{"compound": "langasite-type Al3Ca3NbO14Si2", "system": "H interstitial (H(i))", "method": "hybrid DFT (HSE06)", "transition level above valence band (+1/0) [eV]": 4.60, "transition level below conduction band (+1/0) [eV]": 1.00, "transition level above valence band (0/-1) [eV]": 4.83, "transition level below conduction band (0/-1) [eV]": 0.76}
{"compound": "K2Cd(SeO3)2", "space_group": "R-3m", "system": "K on Cd's site", "method": "DD-RSH-CAM", "remark": "further charges may be stable", "transition level above valence band (0/-1) [eV]": 1.73, "transition level below conduction band (0/-1) [eV]": 5.82}
{"compound": "magnesium dimolybdate", "space_group": "P2_1/c", "system": "(001) facet, outermost layer O, subsurface O and MgO2, from the bulk band edges", "method": "DFT (r2SCAN)", "electron affinity [eV]": 3.76}
{"compound": "ZnInGaO4", "space_group": "R3m", "system": "Si on Zn's site", "method": "r2SCAN with HSE06 band edges", "remark": "further charges may be stable", "transition level above valence band (+2/+1) [eV]": 2.90, "transition level below conduction band (+2/+1) [eV]": 0.11, "transition level below conduction band (+1/0) [eV]": 0.03}
{"compound": "CTiV2", "space_group": "Cmcm", "system": "(021) facet, outermost layer Ti, subsurface V", "method": "DFT (r2SCAN)", "tensile surface stress averaged over directions [N/m]": 3.2}
{"compound": "layered perovskite LaNb2O7Rb", "space_group": "Imma", "system": "(010) facet, outermost layer a half-occupied layer of Rb, subsurface O, from the bulk band edges", "method": "DFT (r2SCAN)", "ionization energy [eV]": 4.76}
{"compound": "ordered CaSe0.2S0.8", "space_group": "C2/m", "system": "S-site N (N(S)), site multiplicity 4, Wyckoff letter i, coordinates 0.2, 0, 0.3", "method": "hybrid DFT (HSE06)", "transition level above valence band (+2/0) [eV]": 0.65, "transition level below conduction band (+2/0) [eV]": 2.58, "transition level above valence band (0/-1) [eV]": 1.22, "transition level below conduction band (0/-1) [eV]": 2.01}
{"compound": "4H-SiC", "space_group": "P63mc", "system": "neutral C vacancy, site 2a at 0 0 0.19, C-rich", "method": "DFT (r2SCAN)", "remark": "may be in an excited spin state", "unrelaxed formation energy [eV]": 5.38}
{"compound": "calcium metasilicate-walstromite", "system": "O-site N (N(O)), site multiplicity 2, Wyckoff letter i, coordinates 0.45, 0.69, 0.86", "method": "r2SCAN with HSE06 band edges", "zero phonon line (electron capture at charge 0) [eV]": 4.07, "relaxation energy (electron capture at charge 0) [eV]": 1.39, "mean phonon energy (electron capture at charge 0) [meV]": 83, "lower bound on the Huang Rhys factor (electron capture at charge 0)": 16.7, "classical barrier to nonradiative capture (electron capture at charge 0) [eV]": 1.29, "emission peak if radiative (electron capture at charge 0) [eV]": 2.68}
{"compound": "ordered Mg0.25Cd0.25Zn0.5Te", "space_group": "I-42m", "system": "Cd vacancy (V(Cd))", "method": "r2SCAN+rVV10 with HSE06 band edges", "transition level above valence band (-1/-2) [eV]": 0.95, "transition level below conduction band (-1/-2) [eV]": 1.29}
{"compound": "chalcopyrite AGSe", "system": "Se vacancy (V(Se))", "method": "r2SCAN+rVV10 with HSE06 band edges", "zero phonon line (hole capture at charge -1) [eV]": 1.08, "relaxation energy (hole capture at charge -1) [eV]": 0.21, "mean phonon energy (hole capture at charge -1) [meV]": 19, "lower bound on the Huang Rhys factor (hole capture at charge -1)": 11.1, "classical barrier to nonradiative capture (hole capture at charge -1) [eV]": 0.92, "emission peak if radiative (hole capture at charge -1) [eV]": 0.87}
{"compound": "Cr2F10Xe", "space_group": "P-1", "system": "(001) facet, outermost layer F, subsurface CrF, F, F, Xe and F", "method": "r2SCAN+U+rVV10", "outer atoms move out from slab middle (F) [Å]": -0.99}
{"compound": "Ag2BaTe2", "space_group": "Pnma", "system": "(001) facet, outermost layer Te, subsurface Ag, from the bulk band edges", "method": "r2SCAN+rVV10", "ionization energy [eV]": 5.11}
{"compound": "ordered Ga0.25Al1.75O3", "space_group": "R-3", "system": "H interstitial (H(i)), growth conditions most conducive to defect formation", "method": "r2SCAN with HSE06 band edges", "remark": "further charges may be stable", "formation energy with Fermi level at valence band top (charge +1) [eV]": -1.66, "formation energy with Fermi level at valence band top (charge 0) [eV]": 4.24, "formation energy with Fermi level at valence band top (charge -1) [eV]": 8.58}
{"compound": "MoO3-II", "space_group": "P21/m", "system": "interstitial Cu", "method": "r2SCAN+rVV10 with HSE06 band edges", "remark": "further charges may be stable", "transition level above valence band (+3/+2) [eV]": 0.53, "transition level below conduction band (+3/+2) [eV]": 2.75, "transition level above valence band (+2/+1) [eV]": 1.77, "transition level below conduction band (+2/+1) [eV]": 1.52, "transition level above valence band (+1/0) [eV]": 2.83, "transition level below conduction band (+1/0) [eV]": 0.45}
{"compound": "ordered Mg0.75Zn0.25Te", "space_group": "P-43m", "system": "Te vacancy (V(Te))", "method": "DD-RSH-CAM", "transition level above valence band (+2/0) [eV]": 1.81, "transition level below conduction band (+2/0) [eV]": 1.66, "transition level above valence band (0/-1) [eV]": 2.89, "transition level below conduction band (0/-1) [eV]": 0.58, "transition level above valence band (-1/-2) [eV]": 3.00, "transition level below conduction band (-1/-2) [eV]": 0.48}